According to HSE06+D3, MgIn2Te2Se2 (space group C2) has a net magnetization of 0.00 μB/atom.
According to r²SCAN+D4, Bi2Se6Te (space group C2/m, No. 12) has a net magnetization of 0.00 μB/atom.
At the DFT-r2SCAN level, Au2Pd8Tl (space group C2/m, No. 12) shows a net magnetization of 0.00 μB/atom.
According to DFT-r2SCAN, AlGeSe (space group R-3m, No. 166) has a net magnetization of 0.00 μB/atom.
According to r²SCANh, NaO7V3 (space group P1, No. 1) has a net magnetization of 0.00 μB/atom.
According to DFT-r2SCAN, Th2Mo2C3 (space group C2/m) has a net magnetization of 0.00 μB/atom.
According to r²SCAN+U, Cu7FeLu24O48 (space group P-1, No. 2) (remark: the magnetic order is undecided) has a net magnetization of 0.04 μB/atom.
According to r²SCAN+U+rVV10, KGdCuO3 (space group P21/m) has a net magnetization of 0.00 μB/atom.